DFT results

PET-OMat-S (machine-learned potential) gives Ca2La4Mn2ON (I4/mmm) a lowest optical phonon at the zone centre (negative if imaginary) of 24.76 cm⁻¹.
DFT (LDA) gives h-BN (#194) a lowest optical phonon at the zone centre (negative if imaginary) of 52.95 cm⁻¹.
PET-OMAD-S (machine-learned potential) predicts that cubic ordered Ge$_{0.125}$Si$_{0.875}$C (#216) has a lowest optical phonon at the zone centre (negative if imaginary) of 200.1 cm⁻¹, a mean lattice thermal conductivity at 300 K of 204.3 W/(m K) and a mean lattice thermal conductivity at 300 K with a single isotope of each element of 270.2 W/(m K).
DFT-PBEsol gives trigonal sodium indium selenide (NaInSe$_{2}$) (#164) (-3% biaxial strain parallel to (0001)) a lowest optical phonon at the zone centre (negative if imaginary) of 108.9 cm⁻¹.
PET-OMat-S (machine-learned potential) predicts that rhombohedral sodium molybdenum chloride (NaMoCl$_{6}$) (#148) (under uniaxial strain of +2% in the [0001] direction) has a lowest optical phonon at the zone centre (negative if imaginary) of 48.16 cm⁻¹.
DFT (LDA) gives hexagonal-diamond Ge (#194) (uniaxial ε_[1-100] = +2%, ε$_{⊥}$ = 0) a lowest optical phonon at the zone centre (negative if imaginary) of 48.54 cm⁻¹.
DFT-PBEsol gives tetragonal intermetallic ZnCo$_{2}$In (#123) a lowest optical phonon at the zone centre (negative if imaginary) of 81.56 cm⁻¹.
PBEsol+D3 predicts that rhombohedral SiBr$_{3}$ (#148) (under 4 GPa) has a lowest optical phonon at the zone centre (negative if imaginary) of 48.66 cm⁻¹.
MACE-MPA-0 (machine-learned potential) predicts that orthorhombic rubidium calcium gold sulfide (RbCaAuS$_{2}$) (#67) has a lowest optical phonon at the zone centre (negative if imaginary) of -37.16 cm⁻¹.
PET-OMAD-S (machine-learned potential) gives tetragonal iridium platinum germanide (Ir$_{3}$PtGe$_{4}$) (#123) a lowest optical phonon at the zone centre (negative if imaginary) of 26.06 cm⁻¹.
r2SCAN+D3(BJ) predicts that monoclinic vanadium molybdenum telluride (V$_{2}$MoTe$_{6}$) (#12) (under uniaxial strain of -0.75% in the [010] direction) has a lowest optical phonon at the zone centre (negative if imaginary) of 57.61 cm⁻¹.
DFT-PBEsol gives MgH4O2Br2 (C2/m) (on the lattice of MgH4O2I2) a lowest optical phonon at the zone centre (negative if imaginary) of 31.64 cm⁻¹, a mean electronic relative permittivity of 2.484 and a long-wavelength refractive index (mean over directions) of 1.576.
PET-MAD-S 1.6 (machine-learned potential) predicts that CuAl2-type Ta$_{2}$Ni (-1.5% biaxial strain parallel to (001)) has a lowest optical phonon at the zone centre (negative if imaginary) of 96.38 cm⁻¹.
DFT-PBEsol gives trigonal Gd$_{2}$CN$_{2}$O$_{2}$ (#164) a lowest optical phonon at the zone centre (negative if imaginary) of 91.84 cm⁻¹.
DFT (r2SCAN) gives monoclinic YInGe$_{2}$O$_{7}$ (#5) (-2% biaxial strain parallel to (001)) a lowest optical phonon at the zone centre (negative if imaginary) of 67.47 cm⁻¹, a mean electronic relative permittivity of 3.432 and a long-wavelength refractive index (mean over directions) of 1.853.
DFT-PBEsol predicts that cubic lithium yttrium nickel silicide (LiYNiSi) (#216) has a lowest optical phonon at the zone centre (negative if imaginary) of 174.6 cm⁻¹.